First-principles data

ε-molybdenum trioxide, Sb_Mo center / hybrid DFT (HSE06) / ZPL for capture of a valence-band hole (initial charge state -1) 2.28 eV / Franck-Condon shift dFC for capture of a hole by a center of charge -1 1.05 eV / average vibrational quantum for hole capture by a center of charge -1 73 meV / lower bound to the Huang-Rhys S factor for hole capture at a centre in charge state -1 14.4 / classical hole capture barrier (q = -1) 0.36 eV / luminescence peak if a centre of charge -1 captures a hole radiatively 1.23 eV